{"formula": "zinc-blende GaAs", "sg": "F-43m", "case": "As on Ga's site next to a vacancy of Ga, charge 0, spin 1/2, about C1 symmetry, nucleus: As with 4 Ga at 2.46 to 2.48 Å, 4.06 Å from the atom with the most spin", "xc": "HSE06", "remark": "probably depends on the cell's size; the isotropic part lacks core polarization; in a test radical the isotropic part was over 25% off the all-electron value", "⁷⁵As hyperfine principal component A_1 (ordered by increasing magnitude) [MHz]": -0.93, "⁷⁵As principal hyperfine coupling constant of intermediate magnitude [MHz]": -1.89, "arsenic-75 hyperfine tensor eigenvalue with the largest absolute value [MHz]": 52.0}